Simulation summary

1. Ba<sub>7</sub>PdAu<sub>4</sub> (No. 8): r2SCAN meta-GGA field gradient's asymmetry (Pd) 0.20
2. Fe2Co2NiIrAl2 (P-4m2, No. 115): r²SCAN + spin-orbit coupling magnetic anisotropy constant -0.65 MJ/m³, magnetic anisotropy energy -0.079 meV per magnetic atom
3. Sr<sub>4</sub>ZrN<sub>4</sub> (No. 2): r²SCAN + spin-orbit coupling (remark: The undoped crystal's own electrons and holes change the coefficient by 10 μV/K or more up to 10¹⁸ per cm³ at 900 K, and the second set's often at heavier doping and lower temperature too. Those values hang on the gap, and on giving electrons and holes the same relaxation time. r2SCAN usually makes a gap too narrow. HSE06 gives these bands a gap of 1.76 eV) undoped Seebeck coefficient (best conducting, 600 K) -863 μV/K, undoped Seebeck coefficient (second, 600 K) -856 μV/K, undoped Seebeck coefficient (third, 600 K) -837 μV/K
4. rhombohedral Bi<sub>2</sub>Te<sub>3</sub>(0001) on top of monoclinic YNbO<sub>4</sub>(010): r²SCAN+rVV10 with HSE06 band edges valence offset (film less substrate) 3.03 eV, conduction offset (film less substrate) -2.07 eV
5. stannite Cu<sub>2</sub>CdSnTe<sub>4</sub>, Cr-on-Sn substitution: HSE06 hybrid DFT transition level above valence band (0/-1) 0.22 eV, transition level below conduction band (0/-1) 0.48 eV
6. Fr<sub>2</sub>BiF<sub>6</sub> (No. 164): r2SCAN meta-GGA electron mass (in the ab plane) 6.6 m_e, electron mass (along c) 9.4 m_e
7. Tl<sub>2</sub>SnTeSe<sub>5</sub> (No. 36): r²SCAN+rVV10 energy above hull 11 meV/atom
8. C<sub>14</sub>H<sub>14</sub>Cl<sub>2</sub>HgN<sub>2</sub>O (No. 2): r²SCAN+rVV10 field gradient Vzz (Hg) -31.9 ×10²¹ V/m², field gradient's asymmetry (Hg) 0.72, quadrupole coupling size (Hg) 298 MHz, highest NQR line (Hg) 161 MHz
9. CaAuF<sub>6</sub> (No. 2), 197Au Mössbauer spectroscopy: r2SCAN meta-GGA quadrupole splitting (Au) -1.83 mm/s, field gradient Vzz (Au) -17.3 ×10²¹ V/m², field gradient's asymmetry (Au) 0.04
10. In2IrO6 (P42/mnm): r2SCAN meta-GGA quadrupole coupling size (Ir) 766 MHz, highest NQR line (Ir) 402 MHz
11. SrTcCl<sub>6</sub> (No. 148): r²SCAN + spin-orbit coupling orbital moments (spins along [−0.15 −0.25 1], Tc) -0.023 μB, orbital moments (spins along [−0.15 −0.25 1], Cl) 0.004 μB, orbital moments (spins along [−0.36 1 0.02], Tc) -0.022 μB, orbital moments (spins along [−0.36 1 0.02], Cl) 0.004 μB
12. Cr<sub>4</sub>Ru (No. 87): r²SCAN + spin-orbit coupling orbital moments (spins along c, Cr) -0.003 μB, orbital moments (spins along a, Cr) -0.003 μB, orbital moments (spins along a, Ru) 0.076 μB
13. CrNiIr<sub>2</sub> (No. 139): r2SCAN meta-GGA mean spins by Hirshfeld partitioning (Cr) 2.07 μB
14. Ca<sub>8</sub>Pt<sub>2</sub>Ag (No. 8): r2SCAN meta-GGA field gradient Vzz (Pt) -11.1 ×10²¹ V/m², field gradient's asymmetry (Pt) 0.08
15. C<sub>4</sub>H<sub>14</sub>F<sub>5</sub>N<sub>2</sub>Sc (No. 72), negative charge carriers (e⁻): HSE06 + spin-orbit coupling Seebeck coefficient at 600 K (doping 1e+18 per cm³) -834 μV/K, Seebeck coefficient at 600 K (doping 1e+19 per cm³) -636 μV/K, Seebeck coefficient at 600 K (doping 1e+20 per cm³) -437 μV/K, Seebeck coefficient at 600 K (doping 1e+21 per cm³) -236 μV/K
16. Cr2TiSe4 (C2/m): r²SCAN + spin-orbit coupling magnetic anisotropy constant 0.15 MJ/m³, magnetic anisotropy energy 0.045 meV per magnetic atom, magnetic anisotropy field 0.59 T, magnetic hardness parameter 0.67, bound on the energy product 85 kJ/m³
17. YSc<sub>3</sub>O<sub>6</sub> (No. 11), negative charge carriers (e⁻): HSE06 + spin-orbit coupling Seebeck coefficient at 300 K (doping 1e+21 per cm³) -25 μV/K
18. UMo6S8 (R-3): HSE06 hybrid DFT computed band gap 0.65 eV
19. hexagonal LaZn<sub>5</sub>(10-10) on cubic CsPbBr<sub>3</sub>(100): r²SCAN+rVV10 with HSE06 band edges (remark: this method failed a lab check: a barrier's change between two metals on one substrate) electron barrier 0.06 eV
20. LuCuO2 (R-3m): GW (G0W0@r²SCAN) computed band gap 4.03 eV
21. platinum(IV) pyrophosphate (PtP<sub>2</sub>O<sub>7</sub>) (No. 14): r²SCAN + spin-orbit coupling undoped conductivity over relaxation time (900 K) 3.9e-05 ×10¹⁸ per Ω m s
22. V<sub>5</sub>MoCr<sub>6</sub> (No. 65): r²SCAN + spin-orbit coupling magnetic anisotropy constant 0.0059 MJ/m³, magnetic anisotropy energy 0.0005 meV per magnetic atom
23. film of tetragonal NbP(001) on B1 ThSe(100): r²SCAN+rVV10 (remark: the work of separation and contact potential missed their lab checks) work of separation 1.54 J/m², contact potential 1.87 eV
24. film of tetragonal NbP(001) on cubic TaN(100): r²SCAN+rVV10 (remark: the work of separation and contact potential missed their lab checks) work of separation 1.61 J/m², contact potential 1.40 eV
25. LaIrPtSn<sub>2</sub> (No. 129): r2SCAN meta-GGA field gradient Vzz (Ir) -0.94 ×10²¹ V/m², field gradient's asymmetry (Ir) 0.00
26. strontium yttrate (SrY<sub>2</sub>O<sub>4</sub>) (No. 63), Gd-on-Y substitution, in the growth that favours it most: r²SCAN with HSE06 band edges formation energy with Fermi level at valence band top (charge 0) 0.04 eV
27. CrMn<sub>3</sub>Ga<sub>2</sub>C<sub>2</sub> (No. 156): r²SCAN + spin-orbit coupling orbital moments (spins along c, Cr) -0.012 μB, orbital moments (spins along a, Cr) -0.007 μB
28. KCu2(SO4)2(OH)2 (C2/m): r2SCAN meta-GGA volume 11.4 Å³/atom
29. FeCo<sub>5</sub> (No. 189): r²SCAN + spin-orbit coupling orbital moments (spins along c, Fe) 0.073 μB, orbital moments (spins along a, Fe) 0.069 μB
30. TiGeSe3 (P-1): r²SCAN+rVV10 shifted to the HSE06 gap refractive index at 589 nm (at 52° from a) 2.25, refractive index at 589 nm (at 25° from b) 3.00, refractive index at 589 nm (nearly perpendicular to the ab plane) 2.92
31. HfZr<sub>2</sub>Se<sub>6</sub> (No. 164), p-type conduction: HSE06 + spin-orbit coupling Seebeck coefficient at 300 K (doping 1e+21 per cm³) 29 μV/K
32. Lu<sub>2</sub>MnO<sub>2</sub>Se<sub>2</sub> (No. 115): r²SCAN + spin-orbit coupling orbital moments (spins along c, Mn) 0.013 μB, orbital moments (spins along a, Mn) 0.017 μB